HSE06-D3(BJ) run on α-cristobalite SiO2(101) with 4.9 single silanols per nm², band of the Si-O stretch of OH bonded to Si (mixed with the bend of OH bonded to Si; motion of the slab's own bonds; 6 modes per cell) at the reacting site before the step O-H* + SiMe3(NMe2) → O-SiMe3* + HNMe2, 1.6 nm² cell (remark: not checked against measurements) finished: per-cell infrared absorption intensity for light polarized normal to the surface = 500 km/mol